CuGaP2Se6 in P-31c
functional: rev-vdW-DF2
heat of formation: -0.2 eV atom⁻¹

Heusler NbCo2Al
functional: r2SCAN
heat of formation: -0.5 eV atom⁻¹